Simulation summary

GaN, -0.75% (0001) biaxial strain | DFT (PBEsol) | calculated bandgap: 1.93 eV; vs experiment: unstrained GaN (P63mc): band gap = 3.4 eV (bulk)
B1 AgCl, external pressure of 6 GPa | DFT (LDA) | mh* (harmonic average over directions): 0.521 m_0 | elastic tensor component C11: 152.7 GPa | elastic tensor component C12: 72.95 GPa | elastic tensor component C44: 0.22 GPa; vs experiment: AgCl (Fm-3m) at ambient pressure: C11 = 60.1 GPa (single crystal, 293 K, ultrasonic), C12 = 36.1 GPa (single crystal); AgCl (rock-salt, Fm-3m) at ambient pressure: C44 = 6.16 GPa (single crystal, 300 K)
2H-SnS2, +1.5% (0001) biaxial strain | GW (G0W0@PBE) (remark: doubtful: the cell may not be fully relaxed) | calculated smallest direct gap: 2.198 eV; vs experiment: unstrained SnS2 (CdI2 type, P-3m1): smallest direct gap = 2.88 eV (single crystal, forbidden direct transitions, optical absorption)
cubic Li2S, strained +4.5% in shear between [110] and [001] | DFT (PBEsol) | bulk modulus K: 42 GPa; vs experiment: unstrained Li2S (Fm-3m): bulk modulus = 52 GPa